MnSbF8 (space group P-1); r2SCAN meta-GGA; formation energy: -2.55 eV/atom
Zr4FeNi (space group I422); r2SCAN meta-GGA; magnetic moment: 0.00 μB per atom
FeV₂Se₄ (space group I4₁md), transition: Curie; PBE linear response, mean field; linear-response mean-field estimate of the Curie point: 335 K
Cs2Tl(BF4)3 (space group P-4m2); DFT (PBE); cell volume per atom: 18.4 A^3/atom
CaSc₂I₆ (space group P312); HSE06 hybrid DFT; computed lowest direct bandgap: 1.60 eV
UGeTe (space group I4/mmm); r2SCAN+rVV10; magnetic moment: 0.00 μB per atom
Cs₂HgI₄ (space group Pnma); r2SCAN+rVV10; mass density: 4.83 g/cm3; decomposition energy (negative if stable): 11 meV atom⁻¹; energy of cohesion: 2.35 eV/atom
CsFe₄Sb₁₂ (space group Im3̄); r2SCAN meta-GGA; largest local moment: 1.86 μ_B; net magnetization: 0.00 T; Fermi-level spin polarization magnitude: 0.0 %; E(lowest non-FM order) − E(FM): -123 meV per magnetic atom
LiVO₂ (space group C2/m); r2SCAN meta-GGA; mass density: 4.25 g/cm3; decomposition energy (negative if stable): 32 meV atom⁻¹; energy of cohesion: 5.53 eV/atom [experiment: LiVO2 (R-3m): density = 4.4 g/cm³]
NaMnRuBr₆ (space group P312); r2SCAN+U+rVV10; cell volume per atom: 25.4 A^3/atom
Lu2Co15Cu2 (space group C2/m); r2SCAN meta-GGA; cell volume per atom: 12.5 A^3/atom
NaYBe₂F₈ (space group I4̄m2); HSE06 hybrid DFT; cell volume per atom: 11.7 A^3/atom
TcAlSi (space group P4/nmm); r2SCAN meta-GGA; cell volume per atom: 13.4 A^3/atom
Tl₃PS₄ (space group Cmcm), non-spin-polarized; r2SCAN+rVV10; formation energy: -0.49 eV/atom
CsBaBr₃ (space group Pnma), non-spin-polarized; DFT (PBE); mass density: 3.91 g/cm3; energy of cohesion: 3.43 eV/atom [experiment: CsBaBr3 (phase not stated): density = 3.8 g/cm³ (single crystal, Eu-doped)]
YbCdGe (space group P6̄2m); r2SCAN meta-GGA; magnetic moment: 0.00 μB per atom